Task: estimate the PBEsol+D3(BJ) result for a neutral P-on-As antisite (next to 4 In) in In4GaP3As2 (Cm) (30-atom cell, from the pure elements) (remark: doubtful: it includes the strain energy of another functional's geometry).
Answer: formation energy -0.02 eV

Task: estimate the r²SCAN result for a neutral interstitial N atom in TiCuAl₄ (I4̄m2) (24-atom cell, from the pure elements) (remark: doubtful: it includes the strain energy of another functional's geometry).
Answer: formation energy -0.45 eV

Task: estimate the GGA-PBEsol result for a neutral Te-on-Cd antisite in ordered CdTe₀.₂₅Se₀.₇₅ (P4̄3m) (32-atom cell, from the pure elements).
Answer: formation energy 2.51 eV

Task: estimate the AM05 result for a neutral Ag-on-Sr antisite in SrAg₂Ge₂ (I4/mmm) (25-atom cell, from the pure elements) (remark: doubtful: it includes the strain energy of another functional's geometry).
Answer: formation energy 3.85 eV